First-principles data

Calculations on Ca3Er2UN6 [C2/m] with r²SCAN (remark: 4f levels left out) yield a formation energy E_f calculated with spin–orbit coupling (SOC) of -1.733 eV per atom.
Calculations on Pm2UO6 [Immm, no. 71] with r²SCAN (remark: 4f levels left out) yield a formation energy E_f calculated with spin–orbit coupling (SOC) of -3.690 eV per atom.
Calculations on Ho2UO6 [Immm, no. 71] with r²SCAN (remark: 4f levels left out) yield a formation energy E_f calculated with spin–orbit coupling (SOC) of -3.805 eV per atom.
Calculations on Bi3Te [Pmmn, no. 59] with r²SCAN+rVV10 yield a formation energy E_f calculated with spin–orbit coupling (SOC) of -0.021 eV per atom.
With r²SCAN, we obtain for PmScNpO6 [P-31c, no. 163] (remark: 4f levels left out) a formation energy E_f calculated with spin–orbit coupling (SOC) of -3.508 eV per atom.
Calculations on BaPdNpTe3 [P21/m, no. 11] with r²SCAN+rVV10 yield a formation energy E_f calculated with spin–orbit coupling (SOC) of -1.288 eV per atom.
Calculations on Na4Tb3PuS8 [R-3m, no. 166] with r²SCAN (remark: 4f levels left out) yield a formation energy E_f calculated with spin–orbit coupling (SOC) of -2.083 eV per atom.
Calculations on Tb2NpN4 [Pbam, no. 55] with r²SCAN (remark: 4f levels left out) yield a formation energy E_f calculated with spin–orbit coupling (SOC) of -1.775 eV per atom.